First-principles data

crystal  system  method  remark  log10 of the desorption rate constant in s⁻¹ at 200 °C  log10 of the desorption rate constant in s⁻¹ at 300 °C  log10 of the desorption rate constant in s⁻¹ at 400 °C
CH<sub>3</sub>Br on Mo(110)  -  detailed balance with unit sticking on RPBE//rev-vdW-DF2  the same calculation in rev-vdW-DF2 missed its lab check on binding energies  13.2  13.5  13.6
Si-terminated hexagonal MoSi<sub>2</sub>(10-11) with adsorbed CH<sub>3</sub>  -  detailed balance with unit sticking on rev-vdW-DF2  this method missed its lab check on binding energies  -8.9  -4.5  -1.5
dmbd adsorbed on Ru(10-11)  dmbd: 2,3-dimethylbutadiene  detailed balance with unit sticking on r²SCAN+rVV10//rev-vdW-DF2  the same calculation in rev-vdW-DF2 missed its lab check on binding energies  -14.9  -9.1  -5.0
IrF<sub>6</sub> on Ir(111)  -  detailed balance with unit sticking on optB88-vdW//rev-vdW-DF2  the same calculation in rev-vdW-DF2 missed its lab check on binding energies  -10.2  -5.7  -2.6